formula & symmetry & functional & remark & magnetic moment per atom [μ_B/atom] \\
\hline
Be$_{6}$In$_{5}$Al$_{7}$Si$_{6}$N$_{24}$ & P1 & r2SCAN & - & 0.0 \\
Ti2Fe2Co2SnGe & P4mm & r2SCAN & - & 0.0 \\
Ta$_{2}$IrSi & P4$_{2}$/n & r2SCAN & - & 0.0 \\
Er$_{8}$Mn$_{7}$O$_{24}$ & P-1 & r2SCAN+U & 4f moments left out & 0.6 \\